First-principles data

When Bi2Ge2O7 (space group C2/m) (at 12 GPa) is calculated with PBEsol, the static dielectric constant κ is 27.2.
When Cs2TiIBr4Cl (space group I4mm) is calculated with r2SCAN, the static dielectric constant κ is 7.7.
We ran PBEsol on CsScSe2 (space group C2/c) and found that its static dielectric constant κ is 8.7.
When Zr₂HfSiC₄ (space group P3m1) (+1.5% isotropic strain within the (11-20) plane) is calculated with r2SCAN (remark: doubtful), the static dielectric constant κ is 19.2.